Calculated properties

Formula, Symmetry, System, Functional, Nearest-neighbor distance averaged over all atoms [Å], Slab thickness d between the centres of the outermost atoms [Å], Minimum atomic pair distance r_min [Å]
CaHfNP (11-20), R3m, 3.5 Å slab, PBE, 2.235, 2.579, 1.998
ordered Hf0.5Ti0.5Si2 (110), F222, 8.5 Å slab, PBE, 2.539, 7.723, 2.451